Computed values

Task: estimate the HSE06 result for Pt substituting for Pd in NbPdSi (Pnma) (1 in 8).
Answer: substitutional energy -0.46 eV

Q: What does HSE06 give for the (100) surface of LaFeIrSi2 (I-4m2) (8.1 Å film)?
A: The work function Φ is 3.77 eV.

Q: What does r2SCAN+SOC give for AlPt2Mg (110) (P4/mmm, tetragonal) (10.2 Å film)?
A: The average DOS within approximately ±0.2 eV of the Fermi level is 0.365 states/eV per atom.

Task: estimate the SevenNet-0 (machine-learned potential) result for a neutral Fe-on-Co antisite (next to 2 Co, 2 Fe, 2 Mn and 6 Ni) in MnFe2Co3Ni6 (P2/m) (24-atom cell, from the pure elements).
Answer: defect formation enthalpy ΔHf 0.10 eV

Task: estimate the HSE06 result for a W_Ti center (site 2 of 3) in TiZrN2 (C2, monoclinic) (1 in 8).
Answer: average DOS within approximately ±0.4 eV of the Fermi level 0.305 states/eV per atom

Task: estimate the LDA result for PtRuP (110) (F-43m, cubic) (3.9 Å film).
Answer: average DOS within approximately ±0.2 eV of the Fermi level 1.351 states/eV per atom

Task: estimate the GGA-PBEsol result for a V_Ga⁰ center (next to 3 N and 1 P) in Al3Ga2N2P3 (P1, triclinic) (30-atom cell) (remark: doubtful).
Answer: M_tot per cell 0.405 Bohr magnetons and maximum site-projected spin moment 0.058 Bohr magnetons

Task: estimate the r²SCAN result for a N_Si⁰ center in RhCaSiN (P4/nmm, tetragonal) (32-atom cell).
Answer: average DOS within approximately ±0.4 eV of the Fermi level 0.164 states/eV per atom

Task: estimate the r²SCAN result for a Sb_Te center in CuNa5O2Te (P4/mmm, tetragonal) (1 in 4).
Answer: M_tot per cell 1 Bohr magnetons and maximum site-projected spin moment 0.436 Bohr magnetons

Q: What does N12 give for AuPdV2Ti4 (Pm, monoclinic)?
A: The average DOS within approximately ±0.4 eV of the Fermi level is 1.132 states/eV per atom.

Task: estimate the GGA-PBEsol result for a film with its surfaces parallel to the (100) planes of Al8Mo2Nb (about 14 Å thick (on the ordered crystal's own axes)).
Answer: a-axis length 3.665 Å, b 10.01 Å, average nearest-neighbor distance 2.625 Å and thickness between the outermost atoms 13.00 Å

Task: estimate the PET-OMat-S (machine-learned potential) result for Sr3Au2Sn (P4/mmm).
Answer: elastic stiffness constant C44 19.33 GPa, Poisson's ratio (Voigt–Reuss–Hill average) 0.319, polycrystalline longitudinal sound velocity 2.721 km s⁻¹, polycrystalline transverse sound velocity 1.404 km s⁻¹ and Debye temperature derived from elastic moduli 150.6 K

Q: What does sX-LDA give for the (110) surface of CdHg2Se2Te (Cmc21) (13.2 Å film)?
A: The ionization energy is 5.95 eV.

Task: estimate the r²SCAN result for a Zn_Cu center (next to 7 La and 2 Ru) in Cu3RuLa4 (Pmm2, orthorhombic) (1 in 12).
Answer: a-axis length 4.063 Å, b 4.668 Å, c-axis lattice parameter 10.48 Å, ⟨d⟩ from the doped site to its 9 NNs 3.055 Å and ΔV_atom/V_atom 0.590 %

Q: What does vdW-DF-cx give for a film with its surfaces parallel to the (100) planes of AlZn2CaSi (about 12 Å thick ({100} on the underlying tetragonal axes))?
A: The average DOS within approximately ±0.2 eV of the Fermi level is 0.349 states/eV per atom.

Task: estimate the r²SCAN result for La2BaSe3 (10-10) (P-3m1, trigonal) (11.3 Å film).
Answer: average nearest-neighbor distance 2.972 Å, slab thickness d between the centres of the outermost atoms 9.914 Å and min. internuclear distance 2.831 Å